{"compound": "orthorhombic AuTa", "space_group": "Cmmm", "method": "DFT-PBEsol", "a-axis lattice constant [Å]": 4.062, "lattice parameter b [Å]": 4.073, "c-axis length [Å]": 4.108, "crystal density [g/cm³]": 18.47, "mean distance to the closest neighbouring atom [Å]": 2.876, "mean interatomic distance between gold and its 12 nearest neighbouring atoms [Å]": 2.886}
{"compound": "Y3Zn2CdIn6", "space_group": "C2/m", "method": "DFT-r2SCAN", "a-axis lattice constant [Å]": 11.05, "lattice parameter b [Å]": 6.392, "c-axis length [Å]": 7.780, "crystal density [g/cm³]": 7.243, "mean distance to the closest neighbouring atom [Å]": 3.151, "lattice angle β of the conventional cell [deg]": 90.00}
{"compound": "In3P2As", "space_group": "Imm2", "method": "DFT-r2SCAN", "a-axis lattice constant [Å]": 4.224, "lattice parameter b [Å]": 12.67, "c-axis length [Å]": 5.972, "crystal density [g/cm³]": 5.002, "mean distance to the closest neighbouring atom [Å]": 2.571}
{"compound": "tetragonal LiO", "space_group": "P4_2/mnm", "method": "DFT-HSE06", "a-axis lattice constant [Å]": 4.772, "c-axis length [Å]": 3.411, "crystal density [g/cm³]": 1.962, "mean distance to the closest neighbouring atom [Å]": 1.699, "shortest bond length from O to its first coordination sphere [Å]": 1.489, "distance from oxygen to the furthest atom in its first coordination sphere [Å]": 1.489, "experiment": "LiO (hexagonal, P63/mmc): density 2.31 g/cm³ (298 K)"}
{"compound": "monoclinic Cd2Pb2SeTe3", "space_group": "Pm", "method": "DFT-r2SCAN", "a-axis lattice constant [Å]": 7.722, "lattice parameter b [Å]": 4.463, "c-axis length [Å]": 8.487, "crystal density [g/cm³]": 6.554, "mean distance to the closest neighbouring atom [Å]": 2.840, "lattice angle β of the conventional cell [deg]": 107.5}
{"compound": "tetragonal AuPt5", "space_group": "P4/mmm", "method": "DFT-r2SCAN", "a-axis lattice constant [Å]": 2.810, "c-axis length [Å]": 11.89, "crystal density [g/cm³]": 20.74, "mean distance to the closest neighbouring atom [Å]": 2.778}
{"compound": "Mg3Nb2O8", "space_group": "C2/m", "method": "DFT-HSE06", "a-axis lattice constant [Å]": 10.45, "lattice parameter b [Å]": 6.084, "c-axis length [Å]": 5.179, "crystal density [g/cm³]": 4.189, "mean distance to the closest neighbouring atom [Å]": 1.901, "lattice angle β of the conventional cell [deg]": 111.4}
{"compound": "monoclinic Ga2Al3InN6", "space_group": "Cm", "method": "DFT-r2SCAN", "a-axis lattice constant [Å]": 5.550, "lattice parameter b [Å]": 9.600, "c-axis length [Å]": 5.163, "crystal density [g/cm³]": 5.062, "mean distance to the closest neighbouring atom [Å]": 1.917, "lattice angle β of the conventional cell [deg]": 90.05}
{"compound": "hexagonal MoWS4", "space_group": "P-6m2", "method": "r2SCAN+D3(BJ)", "a-axis lattice constant [Å]": 3.169, "c-axis length [Å]": 12.36, "crystal density [g/cm³]": 6.305, "mean distance to the closest neighbouring atom [Å]": 2.403, "shortest bond length from S to its first coordination sphere [Å]": 2.400, "distance from sulfur to the furthest atom in its first coordination sphere [Å]": 2.405}
{"compound": "tetragonal B2NP", "space_group": "P-4m2", "system": "(001)-plane biaxial strain: +1%", "method": "DFT-r2SCAN", "a-axis lattice constant [Å]": 2.931, "c-axis length [Å]": 4.118, "crystal density [g/cm³]": 3.126, "mean distance to the closest neighbouring atom [Å]": 1.748, "shortest bond length from N to its first coordination sphere [Å]": 1.700, "distance from nitrogen to the furthest atom in its first coordination sphere [Å]": 1.700}
{"compound": "MgHgS2", "space_group": "C2/m", "method": "DFT-PBEsol", "a-axis lattice constant [Å]": 6.820, "lattice parameter b [Å]": 3.937, "c-axis length [Å]": 7.461, "crystal density [g/cm³]": 5.030, "mean distance to the closest neighbouring atom [Å]": 2.378, "mean interatomic distance between mercury and its 2 nearest neighbouring atoms [Å]": 2.306}
{"compound": "orthorhombic MoTi3Si2", "space_group": "Fmm2", "method": "DFT-r2SCAN", "a-axis lattice constant [Å]": 4.951, "lattice parameter b [Å]": 8.433, "c-axis length [Å]": 8.645, "crystal density [g/cm³]": 5.442, "mean distance to the closest neighbouring atom [Å]": 2.552, "shortest bond length from Ti to its first coordination sphere [Å]": 2.586}
{"compound": "cubic Bi4PtPd3Gd4", "space_group": "P-43m", "method": "DFT-PBEsol", "a-axis lattice constant [Å]": 6.671, "crystal density [g/cm³]": 11.07, "mean distance to the closest neighbouring atom [Å]": 2.879}
{"compound": "monoclinic TeSe2", "space_group": "C2", "system": "under an applied pressure of 4 GPa", "method": "r2SCAN+D3(BJ)", "remark": "doubtful: two programs disagree under rev-vdW-DF2", "a-axis lattice constant [Å]": 7.011, "shortest bond length from Te to its first coordination sphere [Å]": 2.639, "distance from tellurium to the furthest atom in its first coordination sphere [Å]": 2.639}
{"compound": "SrCO3", "space_group": "R3m", "system": "+1.5% uniaxial strain along [0001]", "method": "DFT-HSE06", "a-axis lattice constant [Å]": 5.127, "c-axis length [Å]": 8.747, "crystal density [g/cm³]": 3.694, "mean distance to the closest neighbouring atom [Å]": 1.539, "shortest bond length from Sr to its first coordination sphere [Å]": 2.561, "distance from strontium to the furthest atom in its first coordination sphere [Å]": 2.751, "experiment": "unstrained SrCO3 (Pnma): density 3.7 g/cm³ (288 to 298 K)"}
{"compound": "tetragonal SnNi3", "space_group": "I4/mmm", "system": "(110)-plane biaxial strain: -3%", "method": "DFT-r2SCAN", "a-axis lattice constant [Å]": 3.794, "c-axis length [Å]": 6.849, "crystal density [g/cm³]": 9.956, "mean distance to the closest neighbouring atom [Å]": 2.555, "shortest bond length from Sn to its first coordination sphere [Å]": 2.555, "distance from tin to the furthest atom in its first coordination sphere [Å]": 2.774}